Q: What does DD-RSH-CAM give for Ni on In's site in InAl3P4 (P-43m) (an ordered alloy)?
A: The nearest-neighbour Ni–P distance, charge state 0 is 2.39 Å, the Ni displacement from the ideal lattice site, charge state 0 is 0.02 Å, the nearest-neighbour Ni–P distance, charge state -1 is 2.40 Å and the Ni displacement from the ideal lattice site, charge state -1 is 0.09 Å.